Simulation summary

PBEsol run on Zr2N2O in I4/mmm finished: formation energy = -2.19 eV per atom
r2SCAN+rVV10 run on TlCdFBr2 in P21/m finished: volume = 26.7 Å³ per atom
PET-OMAD-S (machine-learned potential) run on HfTiC2 in P4/mmm finished: volume = 11.2 Å³ per atom
r2SCAN+D3(BJ) run on InSiTe3 in P-31m, -1.6% strain applied along the [1-100] axis finished: volume = 31.0 Å³ per atom
r2SCAN run on BaSr2Tl3S3Cl3 in Cm, biaxial ε∥ = -1%, (001) plane finished: lowest optical phonon at the zone centre (negative if imaginary) = 43.56 cm⁻¹, mean electronic relative permittivity = 4.167, long-wavelength refractive index (mean over directions) = 2.041
AM05 run on ZrCu5Sb in P4/mmm finished: volume = 15.8 Å³ per atom
r2SCAN run on K2MgC2O6 in R-3m finished: lowest optical phonon at the zone centre (negative if imaginary) = 83.60 cm⁻¹
PBEsol+DMFT run on Mn3Pt2 in P4/mmm (remark: not the ground state) finished: largest lasting moment of a d shell in the paramagnet = 3.851 μB, largest instantaneous moment of a d shell = 3.967 μB
HSEsol run on In3B2As4Sb in R3m, with the lattice vectors of Ga3B2As4Sb finished: theoretical band gap = 0.00 eV
WC run on Ir4Ni2AlIn5 in I4/mmm finished: theoretical band gap = 0.00 eV
DD-PBE0 run on beta-KrF2 in P42/mnm, at 2 GPa finished: theoretical smallest direct gap = 7.069 eV
PET-OMat-S (machine-learned potential) run on Cd2SnS2Se in P3m1 (remark: without LO-TO splitting) finished: highest zone-center phonon = 231 cm⁻¹